Simulation summary

[HSE06 on r2SCAN geometries] amorphous In-Ga-O with In:Ga = 1:5, Ga atom (bonded to 4 O at 1.83 to 1.91 Å) (the lower in coupling of 2 such), pristine, quenched model 5 (remark: such values missed their lab check; a learned potential made the glass): C_Q (e²qQ/h) of ⁷¹Ga = -17.0 MHz
[DFT (r2SCAN)] amorphous Ga-Zn oxide (Ga:Zn = 2:1), Ga atom (neighbours O at 1.84, 1.85 and 1.88 Å; H at 1.54 Å; nearest metal Zn at 3.11 Å; 1.54 Å from the defect) at interstitial H (charge -1; as H on metal; nearest metals Ga at 1.5 Å, Ga at 2.6 Å, Ga at 2.8 Å, Ga at 3.1 Å and Zn at 3.1 Å) (remark: such values missed their lab check; a learned potential made the glass; usually not the lowest form at this charge; includes a lasting rearrangement of the glass): C_Q (e²qQ/h) of ⁷¹Ga = -22.3 MHz, η (EFG) = 0.20
[HSE06 on r2SCAN geometries] amorphous Ga-Zn oxide (Ga:Zn = 5:1), Ga atom (bonded to 4 O and 1 H; to 4 O without the defect; 1.75 Å from the defect) at an O vacancy holding two H (charge 0; as two H on metals; the missing O was bonded to 3 Ga; nearest metals Ga at 1.7 Å, Ga at 1.9 Å, Ga at 2.3 Å, Ga at 3.3 Å and Ga at 3.4 Å) (remark: such values missed their lab check; a learned potential made the glass): C_Q (e²qQ/h) of ⁷¹Ga = -19.4 MHz
[LAK on r2SCAN geometries] amorphous phase of In-Ga-Zn-O with 1:4:1 cation stoichiometry, Ga atom (neighbours O at 1.90, 1.95, 1.95 and 2.04 Å; H at 1.70 Å; nearest metal Zn at 2.84 Å; 1.7 Å from the defect) at an O vacancy holding one H (charge +1; as H on metal; the missing O was bonded to 1 In, 1 Ga and 1 Zn; nearest metals Ga at 2.1 Å, Zn at 2.1 Å, In at 2.7 Å, Ga at 2.7 Å and Zn at 3.1 Å) (remark: such values missed their lab check; a learned potential made the glass): C_Q (e²qQ/h) of ⁷¹Ga = 12.9 MHz, η (EFG) = 0.87